Ca3Si2O7 in Ima2, #46; r2SCAN; frequency of the strongest IR mode 826 1/cm; intensity of the strongest IR band 630 km/mol; ΣI_IR 7589 km/mol; highest polar LO phonon frequency 1075 1/cm
CuBr2 in C2/m, #12; r²SCAN+rVV10 and HSE06; frequency of the strongest IR mode 225 1/cm; intensity of the strongest IR band 107 km/mol; ΣI_IR 165 km/mol; highest polar LO phonon frequency 249 1/cm